When Ti2FeSi2 (space group C2/m) is calculated with r2SCAN, the ΔH<sub>f</sub> is -0.6 eV/atom. When HfTa4C5 (space group I4/m) is calculated with PBE, the cell volume per atom is 11 Å³/atom. We ran r2SCAN on La<sub>2</sub>Rh<sub>3</sub>IrSi<sub>4</sub> (space group Ibam, No. 72) and found that its cell volume per atom is 18 Å³/atom. When Sc<sub>2</sub>Bi (space group I4/mmm, No. 139) is calculated with r2SCAN, the K<sub>0</sub> is 62 GPa. When SrMnCuGe<sub>2</sub> (space group P4<sub>2</sub>/mmc, No. 131) is calculated with r2SCAN, the calculated VBM–CBM gap is 0.0 eV. When KLi<sub>2</sub>TaO<sub>4</sub> (space group Ama2, No. 40) is calculated with r2SCAN, the ΔH<sub>f</sub> is -2.6 eV/atom. When Cs<sub>4</sub>TaS<sub>4</sub>I (space group Pmc2<sub>1</sub>, No. 26) is calculated with r2SCAN, the crystal density is 3.48 g/cc, the ΔE vs. competing phases is 41 meV atom⁻¹ and the crystal binding energy relative to isolated atoms is 3.93 eV/atom. We ran r2SCAN on Li4Mn2AgSb3 (space group Imm2) and found that its ΔH<sub>f</sub> is -0.5 eV/atom. When RbGaH<sub>2</sub> (space group I4<sub>1</sub>/amd, No. 141) is calculated with r2SCAN, the crystal density is 3.36 g/cc, the ΔE vs. competing phases is 53 meV atom⁻¹ and the crystal binding energy relative to isolated atoms is 2.32 eV/atom. When Ba2Cu2USe5 (space group C2/m) is calculated with r2SCAN+rVV10, the calculated VBM–CBM gap is 0.5 eV. We ran vdW-DF3-opt2 on GeSb<sub>4</sub>Te<sub>4</sub> (space group P-3m1, No. 164) and found that its ΔH<sub>f</sub> is -0.1 eV/atom. We ran r2SCAN on trititanium aluminide (space group Fm-3m, No. 225) and found that its crystal density is 4.20 g/cc, its ΔE vs. competing phases is 69 meV atom⁻¹, its crystal binding energy relative to isolated atoms is 4.63 eV/atom and its density of states at the Fermi level is 0.84 per eV per atom. In experiments on Ti3Al (P63/mmc), the density is 4.2 g/cm³. We ran r2SCAN on Y<sub>2</sub>InGe<sub>2</sub> (space group P4/mbm, No. 127) and found that its crystal density is 6.38 g/cc, its ΔE vs. competing phases is -2 meV atom⁻¹, its crystal binding energy relative to isolated atoms is 4.49 eV/atom and its density of states at the Fermi level is 0.45 per eV per atom. When Li7Fe2O2Cl8 (space group R-3m) is calculated with r2SCAN+U+rVV10, the ΔH<sub>f</sub> is -1.9 eV/atom. When Li<sub>7</sub>H<sub>3</sub>O<sub>2</sub> (space group I4/mmm, No. 139) is calculated with r2SCAN, the crystal density is 1.18 g/cc, the ΔE vs. competing phases is 109 meV atom⁻¹ and the crystal binding energy relative to isolated atoms is 3.09 eV/atom. We ran r2SCAN on Cu<sub>2</sub>ZnSiTe<sub>4</sub> (space group Pc, No. 7) and found that its net magnetization is 0.0 Bohr magnetons per atom. We ran r2SCAN+U on MnPuF6 (space group Fm-3m) and found that its calculated smallest direct band-gap energy E<sub>g</sub>,dir is 1.03 eV. We ran a study of an altermagnet's splitting in HSE06 (with r2SCAN+U's k-mesh correction) on CoFeO(PO<sub>4</sub>) (space group C2/c, No. 15) (remark: from a coarse k-mesh) and found that its mean altermagnetic spin-splitting energy calculated with the HSE06 hybrid functional is 0.096 eV. When La3Ag3Sb4 (space group I-43d) is calculated with HSE06, the calculated smallest direct band-gap energy E<sub>g</sub>,dir is 0.93 eV. When ordered VSe<sub>0.25</sub>S<sub>0.75</sub> (space group Pmm2, No. 25) is calculated with r2SCAN, the site magnetic moment (max.) is 2.24 μB and the magnetisation μ<sub>0M</sub> is 0.00 T. We ran r2SCAN on Ta<sub>4</sub>MnFe<sub>3</sub> (space group P4/mmm, No. 123) and found that its cell volume per atom is 14 Å³/atom. When BaPbZr2O6 (space group P4/mmm) is calculated with r2SCAN, the crystal density is 7.07 g/cc, the ΔE vs. competing phases is 46 meV atom⁻¹ and the crystal binding energy relative to isolated atoms is 6.45 eV/atom. We ran r2SCANh on LiCuO<sub>2</sub> (space group C2/m, No. 12) and found that its cell volume per atom is 9 Å³/atom. We ran r2SCAN on rocksalt lanthanum antimonide and found that its crystal density is 6.12 g/cc, its ΔE vs. competing phases is -291 meV atom⁻¹, its crystal binding energy relative to isolated atoms is 4.77 eV/atom and its density of states at the Fermi level is 0.059 per eV per atom. Experiment gives it a cohesive energy of 913 kJ/mol (heats of formation). We ran PBE+U on Cr2O3F (space group Pmc21) and found that its net magnetization is 0.8 Bohr magnetons per atom. We ran rev-vdW-DF2 on dibarium nitride (space group R-3m, No. 166) and found that its net magnetization is 0.0 Bohr magnetons per atom. When YAgAs (space group P4/nmm) (no spin) is calculated with r2SCAN, the cell volume per atom is 23 Å³/atom. When WBr2F (space group C2/m) is calculated with r2SCAN+rVV10, the crystal density is 6.60 g/cc, the ΔE vs. competing phases is 114 meV atom⁻¹ and the crystal binding energy relative to isolated atoms is 4.18 eV/atom. We ran r2SCAN+rVV10 on Na3As-type rubidium antimonide and found that its net magnetization is 0.0 Bohr magnetons per atom. We ran PBE on K<sub>3</sub>Cr<sub>4</sub>O<sub>8</sub> (space group R-3m, No. 166) and found that its ΔH<sub>f</sub> is -1.9 eV/atom. We ran HSE06 on HgAu<sub>2</sub>SiTe<sub>4</sub> (space group I-4, No. 82) and found that its calculated smallest direct band-gap energy E<sub>g</sub>,dir is 0.18 eV. We ran r2SCAN on KAuSb (space group Pmmn) and found that its calculated smallest direct band-gap energy E<sub>g</sub>,dir is 1.21 eV.